Computed values

Ti4SnPN2 [P-6m2], (11-20) surface, 6.2 Å film / PET-OMat-S (machine-learned potential) / surface energy: 1.71 J/m²
Heusler MnRu2Ga [Fm-3m], (110) surface, 4.2 Å film / r2SCAN (remark: not the ground state; doubtful) / surface energy: 2.13 J/m²
FeIr8 [I4/mmm], (110)-oriented surface, slab thickness = 11.4 Å / r2SCAN / surface energy: 3.03 J/m²
Ca2Pd3 [P4/mbm], (100)-oriented surface, slab thickness = 14.0 Å / r2SCAN / surface energy: 0.92 J/m²
Be2Hf [P6/mmm], (11-20)-oriented surface, slab thickness = 3.8 Å / r2SCAN / surface energy: 2.55 J/m²
FePtNi2 [I-4m2], (100)-oriented surface, slab thickness = 7.3 Å / r2SCAN / surface energy: 2.40 J/m²
Cs2PtF6 (cesium hexafluoroplatinate(IV)) [Fm-3m], (110)-oriented surface, slab thickness = 6.3 Å / PET-OMat-S (machine-learned potential) / surface energy: 0.12 J/m²
Co2Ni2Cu [P-3m1], (10-10)-oriented surface, slab thickness = 4.3 Å / r2SCAN (remark: doubtful: it includes the strain energy of another functional's geometry) / surface energy: 2.59 J/m²
Rh5Al [P4/mmm], (101)-oriented surface, slab thickness = 10.6 Å / PET-OMat-S (machine-learned potential) / surface energy: 2.08 J/m²
MgY2 [P4/mmm], (110)-oriented surface, slab thickness = 7.8 Å / r2SCAN / surface energy: 1.01 J/m²
Y4SiGeS2 [I-4m2], (100) surface, 5.6 Å film / HSE06 (remark: doubtful: it includes the strain energy of another functional's geometry) / surface energy: 0.74 J/m²
Zr2NiSi2 [C2/m], (010)-oriented surface, slab thickness = 7.7 Å / HSE06 (remark: doubtful: it includes the strain energy of another functional's geometry) / surface energy: 2.51 J/m²